| compound | symmetry | functional | remark | formation energy referenced to the C2/m phases of HgTeSe2 and HgTeS2 [meV per atom] |
|---|---|---|---|---|
| monoclinic Hg2Te2SeS3 | Cm | r2SCAN+D4 | doubtful: it includes the strain energy of another functional's geometry | 4.170 |